the gas-phase reaction Sn(iPr-amd)2 + H2O → Sn(OH)(iPr-amd) + HiPr-amd, iPr-amd: N,N'-diisopropylacetamidinato / ωB97M-V//PBE0-D3(BJ) (remark: not checked against measurements) / reaction enthalpy at 298 K: 11.8 kJ/mol / Gibbs free energy change of the reaction at 298 K and 1 bar: -14 kJ/mol / Gibbs free energy change of the reaction at 500 K and 1 bar: -31 kJ/mol / Gibbs free energy change of the reaction at 700 K and 1 bar: -48 kJ/mol
gas-phase reaction Pt(MeCp)(CH3)3 → Pt(CH3)2 + cyclo[C(CH3)CHCH(CH3)CHCH] / optB88-vdW//PBE0-D3(BJ) (remark: not checked against measurements) / reaction enthalpy at 298 K: 121.8 kJ/mol
gas-phase reaction Sc(OtBu)3 → Sc(OH)(OtBu)2 + Me2C=CH2 / PBE0-D3(BJ) (remark: not checked against measurements) / reaction enthalpy at 298 K: 74.1 kJ/mol / ΔrS(298 K, 1 bar): 174 J/(mol K)
gas-phase reaction Al(N(CH3)2)Cl2 → Al(CH3NCH2)Cl2 + H / ωB97M(2)//PBE0-D3(BJ) (remark: not checked against measurements) / reaction enthalpy at 298 K: 387.4 kJ/mol
gas-phase conversion of SiH₂Cl₂ to SiH₂ClNHNH₂ via protonolysis by N₂H₄ with release of HCl / CCSD(T)//ωB97X-D3(BJ) / enthalpy of reaction at 298 K: 25.3 kJ/mol
the gas-phase addition RuO4 + SiH2Cl2 → RuO3(SiH2ClO)Cl / PW6B95-D3(BJ)//ωB97X-D3(BJ) (remark: not checked against measurements; a species has a lower, rearranged form) / enthalpy of reaction at 298 K: 85.4 kJ/mol
gas-phase reaction RhH(CO)4 → RhH(CO)3 + CO / ωB97M-V//PBE0-D3(BJ) (remark: not checked against measurements) / reaction enthalpy at 298 K: 63.9 kJ/mol
gas-phase reaction Al(CH3CH(CH2)CH3)2(CH3) → Al(CH3CH(CH2)CH3)(CH3)2 + CH3CHCH2 / r²SCAN-D4//PBE0-D3(BJ) (remark: not checked against measurements) / reaction enthalpy at 298 K: 77.9 kJ/mol